When P_{Si} (site 4 of 5) in Ge7Si5 [P3m1] (1 of 15 replaced) is calculated with GGA-PBE, the theoretical ε(lowest unoccupied) − ε(highest occupied) is 0.000 eV.